trigonal RbIrPbH6 (space group No. 156) was studied in DFT (r2SCAN), where its density equals 6.31 g/cm³, its energy above competing phases equals -2 meV/atom and its cohesive energy equals 2.95 eV/atom.

Within r2SCAN+rVV10, trigonal ThCH (space group No. 164) is found to have a density of 9.03 g/cm³, an energy above competing phases of 231 meV/atom, a cohesive energy of 5.79 eV/atom and a states at Fermi level of 0.42 per eV per atom.

tetragonal Ag2GaAl2 (space group No. 139) was studied in r2SCAN+rVV10, where its density equals 6.84 g/cm³, its energy above competing phases equals 65 meV/atom, its cohesive energy equals 3.34 eV/atom and its states at Fermi level equals 0.33 per eV per atom.

Within r2SCAN+rVV10, tetragonal Pb2SnBrF5 (space group No. 99) is found to have a density of 7.40 g/cm³, an energy above competing phases of -1 meV/atom and a cohesive energy of 4.05 eV/atom.

Y5Si3 (space group P63/mcm) was studied in DFT-PBE, where its density equals 4.45 g/cm³, its energy above competing phases equals -43 meV/atom, its cohesive energy equals 5.06 eV/atom and its states at Fermi level equals 0.58 per eV per atom. As measured, it has a density of 4.514 g/cm³ (X-ray).

Within DFT (r2SCAN), cubic FeSi (space group No. 221) is found to have a density of 6.87 g/cm³, an energy above competing phases of 6 meV/atom, a cohesive energy of 4.94 eV/atom and a states at Fermi level of 0.13 per eV per atom. Experimentally, FeSi (cubic, P213) has a density of 6.1 g/cm³ (298 K).

Within r2SCAN+rVV10, monoclinic Y4CI5 (space group No. 12) is found to have a density of 5.48 g/cm³, an energy above competing phases of -15 meV/atom, a cohesive energy of 4.56 eV/atom and a states at Fermi level of 0.44 per eV per atom.

orthorhombic BaCdSi (space group No. 74) was studied in r2SCAN+rVV10, where its density equals 5.43 g/cm³, its energy above competing phases equals -8 meV/atom, its cohesive energy equals 3.24 eV/atom and its states at Fermi level equals 0.47 per eV per atom.

Within DFT (r2SCAN), Zr2Mo3Al (space group P63/mmc) is found to have a density of 7.69 g/cm³, an energy above competing phases of -10 meV/atom, a cohesive energy of 5.58 eV/atom and a states at Fermi level of 0.79 per eV per atom.

orthorhombic Li2BeF4 (space group No. 40) was studied in r2SCAN+rVV10, where its density equals 1.89 g/cm³, its energy above competing phases equals 51 meV/atom and its cohesive energy equals 4.83 eV/atom.

Within r2SCAN+rVV10, Ba2La2Bi3 (space group R-3m) is found to have a density of 6.11 g/cm³, an energy above competing phases of 134 meV/atom and a cohesive energy of 4.02 eV/atom.

orthorhombic Sb2O3 (space group No. 62) was studied in DFT (r2SCAN), where its density equals 5.25 g/cm³ and its cohesive energy equals 4.11 eV/atom. As measured, Sb2O3 (phase not stated) has a cohesive energy of 4.14 eV per atom (heats of formation). As measured, Sb2O3 (valentinite, Pccn) has a density of 5.72 g/cm³.

Within DFT (r2SCAN), cubic TcGe (space group No. 221) is found to have a density of 10.10 g/cm³, an energy above competing phases of 156 meV/atom, a cohesive energy of 5.08 eV/atom and a states at Fermi level of 0.76 per eV per atom.

Within DFT (r2SCAN), AgNbSe2 (space group P63/mmc) is found to have a density of 7.45 g/cm³, an energy above competing phases of 117 meV/atom and a cohesive energy of 4.23 eV/atom.

cubic TiCuBe2 (space group No. 225) was studied in r2SCAN+rVV10, where its density equals 4.98 g/cm³, its energy above competing phases equals 142 meV/atom, its cohesive energy equals 4.31 eV/atom and its states at Fermi level equals 0.37 per eV per atom.

Within r2SCAN+rVV10, TlScO2 (space group R-3m) is found to have a density of 8.11 g/cm³, an energy above competing phases of 91 meV/atom and a cohesive energy of 5.68 eV/atom.